Computed values

formula  symmetry  experiment  functional  result
Ba2ZrTiS6  Fm-3m  -  r2SCAN  theoretical density 4.216 g/cc; mean NN distance 2.633 Å; lattice constant a 9.847 Å; S-site bond length averaged over the 2 nearest neighbours 2.462 Å
orthorhombic Y₃SeP₂  Immm, No. 71  -  PBEsol  theoretical density 5.052 g/cc; mean NN distance 2.773 Å; lattice constant a 3.973 Å; b-axis length 5.631 Å; lattice parameter c 11.98 Å; Y-site bond length averaged over the 6 nearest neighbours 2.817 Å
hexagonal LaIr₃Zn₂  P6/mmm, No. 191  -  r2SCAN  theoretical density 13.46 g/cc; mean NN distance 2.657 Å; lattice constant a 5.480 Å; lattice parameter c 4.013 Å; Ir-site bond length averaged over the 8 nearest neighbours 2.648 Å
orthorhombic Ba₂SiS₄  Ama2, No. 40  Ba2SiS4 (orthorhombic, Pnma): density 3.88 g/cm³ (direct density measurement)  HSE06  theoretical density 3.565 g/cc; mean NN distance 2.382 Å; lattice constant a 10.16 Å; b-axis length 10.68 Å; lattice parameter c 7.400 Å; Ba-site bond distance averaged over the first neighbor shell 3.187 Å
trigonal CaMg₂N₂O₈  P-3, No. 147  -  r2SCAN  theoretical density 2.646 g/cc; mean NN distance 1.525 Å; lattice constant a 4.768 Å; lattice parameter c 7.799 Å; N-site bond length averaged over the 4 nearest neighbours 1.366 Å
akimotoite (MgSiO₃)  -  density 3813 kg/m³, or 3.813 g/cm³ (ilmenite), a = 4.744, c = 13.566 Å (akimotoite, 298 K)  r²SCAN+D3(BJ)  theoretical density 3.853 g/cc; mean NN distance 1.805 Å; lattice constant a 4.717 Å; lattice parameter c 13.47 Å; minimum distance from Mg to any other atom 1.984 Å
rhombohedral Li₃MoO₃F₃  R3, No. 146  -  r2SCAN  theoretical density 3.621 g/cc; mean NN distance 1.883 Å; lattice constant a 5.041 Å; lattice parameter c 13.87 Å; Li-site bond length averaged over the 6 nearest neighbours 2.080 Å
rhombohedral NaZnCl₃  R-3, No. 148  -  HSE06  theoretical density 2.867 g/cc; mean NN distance 2.504 Å; lattice constant a 6.475 Å; lattice parameter c 18.64 Å; Zn-site bond length averaged over the 6 nearest neighbours 2.485 Å
cubic BaGa₂  Fd-3m, No. 227  -  r2SCAN  theoretical density 6.154 g/cc; mean NN distance 3.149 Å; lattice constant a 8.422 Å; Ga-site bond length averaged over the 6 nearest neighbours 2.978 Å
trigonal HfZrPtSe₆  P3m1, No. 156  -  r²SCAN+D3(BJ)  theoretical density 7.203 g/cc; mean NN distance 2.621 Å; lattice constant a 3.743 Å; lattice parameter c 17.83 Å; Se-site bond length averaged over the 3 nearest neighbours 2.621 Å
tetragonal Tl₄GeSb₂Te  I-42m, No. 121  -  r2SCAN  theoretical density 7.187 g/cc; mean NN distance 2.780 Å; lattice constant a 6.617 Å; lattice parameter c 13.31 Å; Tl-site bond length averaged over the 4 nearest neighbours 2.876 Å
K3NaAg2Te3  Amm2  -  r2SCAN  theoretical density 4.537 g/cc; mean NN distance 3.144 Å; lattice constant a 5.142 Å; b-axis length 13.02 Å; lattice parameter c 8.078 Å; average distance d_avg from Na to the 12 nearest atoms 3.550 Å